Computed values

Crystal, Case, Method, Shortest bond length from Cd to the ligand's carboxyl O [Å], Longest bond length from Cd to the ligand's carboxyl O [Å], Shortest bond length from Cd to water [Å], Longest bond length from Cd to water [Å]
aqueous species Cd(C3H2O4)2(H2O)3²⁻, "octahedral, singlet, ligand bound by 3 carboxyl O; ligand, in any protonation state: malonate", B3LYP-D4/C-PCM with no outer waters, 2.265, 2.285, 2.373, 2.425